First-principles data

According to HSE06, tetragonal Sr2CaSbBr2Cl [No. 123] (remark: doubtful: it includes the strain energy of another functional's geometry) has an energy of mixing from Sr2CaSbBr3 and Sr2CaSbCl3 in the P4/mmm structure of 1.756 meV/atom. According to LDA, tetragonal Sr2CaSbBrCl2 [No. 123] (remark: doubtful: it includes the strain energy of another functional's geometry) has an energy of mixing from Sr2CaSbBr3 and Sr2CaSbCl3 in the P4/mmm structure of 1.589 meV/atom.